Calculated properties

compound	case	functional	remark	Fermi level above the conduction band edge [eV]
GaAlAs2 (P-4m2) with Si on 6.25% of the Al sites (6.8×10²⁰ cm⁻³)	ordered alloy, periodic array of neutral dopants, at the undoped r2SCAN lattice, no spin-orbit coupling	r²SCAN	not checked against measurements; the sampled k-points may miss some valleys	0.423